First-principles data

formula, space group, theory, remark, result, measured
monoclinic MgGeO₃, "C2/m, No. 12", MACE-MPA-0 (machine-learned potential), -, bulk modulus 120 GPa, "MgGeO3 (ilmenite, R-3): bulk modulus = 195 GPa (diamond-anvil powder XRD)"
rhombohedral BiRuO₃, "R3m, No. 160", revPBE, doubtful, spin polarization near the Fermi level -38.17 %, -